First-principles data

Compound	Space group	Theory	Result
Cd2InNaS4	Pmm2, orthorhombic	PBEsol	onset energy of strong light absorption (abs. coeff. 10/μm) 2.470 eV; optical reflectance for 589 nm light 21.94 %; refractive index at 589 nm 2.720; absorption index k at 589 nm 0.314; refractive index at 193 nm 2.028; absorption index k at 193 nm 1.661
GeLaMn2Si	I4mm, tetragonal	MS-PBEl	density of states within about 0.2 eV of the Fermi energy 0.612 states/eV per atom; spin polarization near EF -47.23 %; largest local magnetic moment (spin contribution) 2.380 μ_B